When the neutral As<sub>Ni</sub> defect in Zr<sub>3</sub>Ni<sub>4</sub>Sb<sub>2</sub>As<sub>2</sub> (Fmm2) (33-atom supercell, referenced to the pure elements) is calculated with PET-OMat-S (machine-learned potential), the formation energy is 1.37 eV.
We ran PBEsol on Hf<sub>5</sub>MnFe<sub>4</sub> (P4/mmm) and found that its formation energy is -0.31 eV/atom.
We ran r²SCAN on the (110) surface of Sc<sub>3</sub>In<sub>2</sub>Te<sub>6</sub> (C2/m) (slab thickness = 5.9 Å) and found that its work function is 4.80 eV.
When the neutral V<sub>P</sub> defect (next to 5 Co and 1 Ni) in Co<sub>3</sub>NiP<sub>4</sub> (Pm) (32-site supercell) is calculated with HSE06, the density of states within about 0.4 eV of the Fermi level is 0.302 states/eV per atom.
We ran r²SCAN on the neutral V<sub>Ti</sub> defect (next to 6 N) in Ti<sub>4</sub>NbCN<sub>4</sub> (R-3m) (40-site supercell) and found that its density of states within about 0.4 eV of the Fermi level is 0.326 states/eV per atom.
When a (110)-oriented film of MgZrZn<sub>2</sub> (≈12 Å thick, Mg → Ag substitution at the outermost Mg sites) is calculated with LDA, the work function is 4.02 eV.
When the (100) surface of Ti<sub>2</sub>CuH<sub>2</sub> (I4/mmm) (slab thickness = 7.8 Å) is calculated with r²SCAN, the distance between the film's outermost nuclei is 6.733 Å and the shortest distance between two atoms is 1.834 Å.
We ran optB86b-vdW+U+SOC on the (11-20) surface of RbCrSe2 (P-3m1) (3.8 Å film) (remark: doubtful) and found that its work function is 3.55 eV.
We ran mBEEF on the (11-20) surface of LaAgSeTe (R-3m) (slab thickness = 11.8 Å) and found that its ionization energy is 4.85 eV.
We ran vdW-DF2 on Ti<sub>2</sub>SiN (P6<sub>3</sub>/mmc) and found that its density of states within about 0.4 eV of the Fermi level is 0.462 states/eV per atom.
When Sr<sub>6</sub>ZnBi<sub>2</sub> (P-62m) is calculated with r²SCAN, the formation energy is -0.64 eV/atom.
When Ca<sub>3</sub>Zn<sub>2</sub>As<sub>4</sub> (C2/m) is calculated with r2SCAN+SOC, the density of states within about 0.2 eV of the Fermi level is 0.102 states/eV per atom.
When the neutral Y<sub>Al</sub> defect (site 2 of 2) in YSc<sub>2</sub>RhAl<sub>3</sub>Si<sub>2</sub> (Amm2) (36-site supercell) is calculated with HLE17, the density of states within about 0.4 eV of the Fermi level is 0.458 states/eV per atom.
We ran HSE06 on the (010) surface of YSc<sub>5</sub>P<sub>6</sub> (C2/m) (slab thickness = 11.3 Å) and found that its density of states within about 0.2 eV of the Fermi level is 0.120 states/eV per atom.
When the (001) surface of TiTaMo<sub>2</sub> (Cmcm) (slab thickness = 9.0 Å) is calculated with HSE03, the work function is 4.68 eV.
When the Ba<sub>Sr</sub> defect in Sr<sub>2</sub>TiRuO<sub>6</sub> (Fm-3m) (on 1 of 8 sublattice sites) is calculated with PBEsol (remark: doubtful), the density of states within about 0.4 eV of the Fermi level is 0.302 states/eV per atom.
When the (001) surface of BaPtAl2 (Cmcm) (14.6 Å film) is calculated with r2SCAN+SOC, the surface energy is 1.01 J/m2.
When the Ge<sub>As</sub> defect in LaPtAs (P6<sub>3</sub>/mmc) (on 1 of 12 sublattice sites) is calculated with r2SCAN+rVV10, the density of states within about 0.4 eV of the Fermi level is 0.249 states/eV per atom.
When Rh<sub>4</sub>NiPt<sub>3</sub>Ge<sub>4</sub> (P-43m) is calculated with PBEsol, the formation energy is -0.42 eV/atom.
When Cd substituting for Au in Co2AuSi4 (R-3m) (1 in 4) is calculated with r2SCAN+SOC, the substitution energy is 0.31 eV.
We ran PET-OMat-S (machine-learned potential) on Ti<sub>2</sub>Ru<sub>4</sub>PtAl<sub>3</sub> (R3m) and found that its volume is 14.1 Å³/atom.
When Cs2Ba3Cu2Sb2S10 (P-1) is calculated with MS-B86bl, the theoretical widest gap near the Fermi level is 1.725 eV and the theoretical gap between filled and empty levels is 1.725 eV.
When HfTiSn (P-62m) is calculated with r²SCAN, the formation energy is -0.40 eV/atom.
We ran HSE06 on PbFCl-type GdOCl and found that its theoretical widest gap near the Fermi level is 6.148 eV, its theoretical gap between filled and empty levels is 6.148 eV and its largest spin moment on one atom is 6.935 μB.
We ran PBEsol on a (100) film of Fe5Pt5Pd2 (about 12 Å thick (on the ordered crystal's own axes), with Mn for the outermost Fe) and found that its work function is 4.80 eV.
When the (10-10) surface of Zr<sub>3</sub>CoAl<sub>3</sub>Sn<sub>2</sub> (P-62m) (slab thickness = 12.1 Å) is calculated with PBEsol+DMFT, the largest lasting moment of a d shell in the paramagnet is 0.236 μB, the largest instantaneous moment of a d shell is 1.410 μB and the mass enhancement of the quasiparticles is 1.133.
When CsScS<sub>2</sub> (P6<sub>3</sub>/mmc) is calculated with PBEsol, the lowest optical phonon at the zone centre (negative if imaginary) is 50.24 cm⁻¹, the mean electronic relative permittivity is 6.175, the long-wavelength refractive index (mean over directions) is 2.485 and the birefringence (extraordinary less ordinary index) is -0.218.
When the neutral V<sub>Cu</sub> defect (6-fold site) in Y<sub>3</sub>Cu<sub>9</sub>Al<sub>2</sub> (C2/m) (28-atom supercell, referenced to the pure elements) is calculated with PBEsol, the formation energy is 0.94 eV.
We ran HSE06 on Ti<sub>3</sub>NSe (Cmcm) and found that its density of states within about 0.2 eV of the Fermi level is 0.460 states/eV per atom.
We ran mBEEF on In<sub>6</sub>Al<sub>7</sub> (R-3m) (remark: doubtful: it includes the strain energy of another functional's geometry) and found that its formation energy is 0.10 eV/atom.
When V<sub>7</sub>Sn (I4/mmm) is calculated with PBEsol, the elastic constant C33 is 267.4 GPa, the elastic constant C44 is 49.40 GPa, the Poisson's ratio (Hill average) is 0.358, the longitudinal speed of sound in a polycrystal is 6.064 km/s, the transverse speed of sound in a polycrystal is 2.850 km/s and the elastic Debye temperature is 397.2 K.
We ran r2SCAN-L on MgPd<sub>5</sub> (R32) and found that its density of states within about 0.4 eV of the Fermi level is 1.267 states/eV per atom.